At the r²SCAN+rVV10 level, the band of the umbrella of CH3 bonded to N (4 modes per cell) at the reacting site after the step O-Mo(NMe2)3* → O-MoH(NMe2)2* + MeN=CH2 (earlier: Mo(NMe2)4 binds at O-H and loses NMe2 as HNMe2) on OH-terminated α-cristobalite SiO2(101) with 4.9 single Si-OH groups per nm² (slab model with a cell area of 1.6 nm²) (remark: not checked against measurements; the product may have lower forms) shows an IR intensity per cell with the field normal to the surface of 2.3 km/mol.
At the BEEF-vdW on rev-vdW-DF2 geometries level, an ordered monolayer of the thiol C6H6S (R-SH → RS* + ½ H2, R = phenyl) on bare Ni(111) (3.85 molecules per nm², 2 per cell) (remark: not checked against measurements; a ring has leant over, and binds through its carbons) shows a grafting energy per molecule from the vapour onto the ungrafted surface (favourable when negative) of -1.17 eV.
According to PBEsol + harmonic transition-state theory on rescaled r²SCAN geometries and vibrations, P migration by the interstitial mechanism in Ni3Al (Pm-3m) (on the way P takes a site of Ni and pushes that atom out, under 1 bar of P2, as if the solution stayed dilute and no compound formed) (remark: not checked against measurements; run without spin, though r2SCAN would give the crystal moments; beyond the dilute limit, so only a formal value) has a log10 permeability in atoms/(m·s) at 100 °C of 6.3, a log10 permeability in atoms/(m·s) at 400 °C of 11.4 and a log10 permeability in atoms/(m·s) at 800 °C of 13.8.
At the HSE06 band edges on the r²SCAN+rVV10 line-up level, a zero-bias junction of FE Hf0.5Zr0.5O2(001) (Pca2_1) with O-terminated RuO2(100) on both sides (8 cation planes thick, ordered alloy, rutile RuO2 strained to fit the film, abrupt single-domain model, polarization counted from cubic fluorite, with 1/2 O added and 1/2 H added for each outermost cation at its top interface, polarized toward the top interface) (remark: this method missed its lab check; sensitive to spin) shows an electron Schottky barrier height with polarization pointing away from the interface of 4.15 eV, an electron SBH at the interface on the head side of the polarization vector of 4.30 eV, a p-type SBH (polarization away from the interface) of 1.67 eV and a hole Schottky barrier height with polarization pointing toward the interface of 1.52 eV.